Calculated properties

* CsIrTeO6 (Imma): HSE06 hybrid DFT sizes of the largest moments within atomic spheres (Ir) 0.80 μB
* Cs<sub>2</sub>TaCl<sub>4</sub>F<sub>2</sub> (C2/m): HSE06 hybrid DFT sizes of the largest moments within atomic spheres (Ta) 0.34 μB
* Tl<sub>6</sub>MnCl<sub>8</sub> (Fm-3m): HSE06 hybrid DFT sizes of the largest moments within atomic spheres (Mn) 4.53 μB
* Na<sub>3</sub>Ni(AsO<sub>4</sub>)(CO<sub>3</sub>) (P2<sub>1</sub>/m): HSE06 hybrid DFT sizes of the largest moments within atomic spheres (Ni) 1.72 μB
* RbYMnWO<sub>6</sub> (P2<sub>1</sub>): HSE06 hybrid DFT sizes of the largest moments within atomic spheres (Mn) 4.05 μB
* rhombohedral CeMn2GaO6 (R3, #146): HSE06 hybrid DFT sizes of the largest moments within atomic spheres (Mn) 4.06 μB, sizes of the largest moments within atomic spheres (Ce) 0.92 μB
* LaNiO<sub>3</sub> (I4/mcm): HSE06 hybrid DFT sizes of the largest moments within atomic spheres (Ni) 1.18 μB
* Ba2Rh3O8 (C2/m): HSE06 hybrid DFT sizes of the largest moments within atomic spheres (Rh) 0.51 μB, sizes of the largest moments within atomic spheres (O) 0.17 μB
* In2Zr2TiS6 (C2/m): HSE06 hybrid DFT sizes of the largest moments within atomic spheres (Ti) 0.97 μB
* La<sub>8</sub>Cu<sub>3</sub>O<sub>16</sub> (P-1): HSE06 hybrid DFT sizes of the largest moments within atomic spheres (Cu) 0.60 μB, sizes of the largest moments within atomic spheres (O) 0.10 μB
* Cs2Co3FeF12 (R-3m): HSE06 hybrid DFT sizes of the largest moments within atomic spheres (Fe) 4.11 μB, sizes of the largest moments within atomic spheres (Co) 2.87 μB, sizes of the largest moments within atomic spheres (F) 0.10 μB
* Sr<sub>2</sub>CuAtO<sub>6</sub> (C2/m): HSE06 hybrid DFT sizes of the largest moments within atomic spheres (Cu) 0.77 μB